DFT results

optB88-vdW//rev-vdW-DF2 gives O2 on the (111) surface of rhodium precovered with 6.0 CO species per nm² (1.01 nm² of surface per periodic cell) (remark: the same calculation in rev-vdW-DF2 missed its lab check on clean surfaces; an adsorbed state may be short-lived) an E_ads − E_ads(clean surface), positive if weaker of 0.17 eV.
optB88-vdW//rev-vdW-DF2 predicts that SiH3SiH2 on the (110) surface of molybdenum precovered with 2.9 (CH3)3CN species per nm² (1.75 nm² of surface per periodic cell) (remark: the same calculation in rev-vdW-DF2 missed its lab check on clean surfaces; an adsorbed state may be short-lived; the clean surface's cell may differ in width) has an E_ads − E_ads(clean surface), positive if weaker of 0.06 eV.
r2SCAN+rVV10//rev-vdW-DF2 predicts that Ru(cyclo[CCHCHCHCH]) adsorbed on Ru(0001) precovered with 3.9 CN per nm² (1.02 nm² cell) (remark: the same calculation in rev-vdW-DF2 missed its lab check on clean surfaces; it binds differently on the clean surface) has an E_ads − E_ads(clean surface), positive if weaker of -0.07 eV.
r2SCAN+rVV10//rev-vdW-DF2 gives AlH3(N(CH3)3) adsorbed on Al/Ni-terminated NiAl(110) precovered with 1.2 acac per nm² (1.64 nm² cell, acac: acetylacetonate) (remark: the same calculation in rev-vdW-DF2 missed its lab check on clean surfaces; the clean surface's cell may differ in width) an E_ads − E_ads(clean surface), positive if weaker of 0.14 eV.
r2SCAN+rVV10//rev-vdW-DF2 gives O2 on Ir(111) with 1.2 preadsorbed MeCp ligands per nm² (1.61 nm² of surface per periodic cell) (remark: the same calculation in rev-vdW-DF2 missed its lab check on clean surfaces; the clean surface's cell may differ in width) an E_ads − E_ads(clean surface), positive if weaker of -0.15 eV.
r2SCAN+rVV10//rev-vdW-DF2 gives Si2H6 adsorbed on Si-terminated NiSi2(111) precovered with 3.3 acac per nm² (1.54 nm² cell, acac: acetylacetonate) (remark: the same calculation in rev-vdW-DF2 missed its lab check on clean surfaces; the clean surface's cell may differ in width) an E_ads − E_ads(clean surface), positive if weaker of 0.05 eV.